First-principles data

Task: estimate the r²SCAN ΔSCF on r²SCAN+rVV10 geometries result for an N atom (bonded to 2 C and Hf, and to Al of the surface) of intact adsorbed HfCp(NMe2)3 on bare Al(111) surface (coverage 0.91 per nm²) (remark: its lab check passed, but had no case like this; the hole is probably overscreened in this small cell).
Answer: core-level N 1s binding energy (from the Fermi level, calibrated to one measured line) 399.40 eV

Task: estimate the r²SCAN with half a core hole result for an O atom (neighbours Ga at 1.83 Å (which has 4 O), Ga at 1.89 Å (4 O), In at 2.20 Å (5 O)) in amorphous In-Ga-Zn oxide (In:Ga:Zn = 1:4:1) (defect-free, quenched sample 3, 1 eV broadening, energy scale calibrated to ZnO's measured peak) (remark: not checked against measurements; a learned potential made the glass).
Answer: peak cross-section of the O K-edge absorption (1st of 5 peaks) 1.10 Mb, peak cross-section of the O K-edge absorption (2nd of 5 peaks) 1.21 Mb, peak cross-section of the O K-edge absorption (3rd of 5 peaks) 0.99 Mb, peak cross-section of the O K-edge absorption (4th of 5 peaks) 0.35 Mb and peak cross-section of the O K-edge absorption (5th of 5 peaks) 0.44 Mb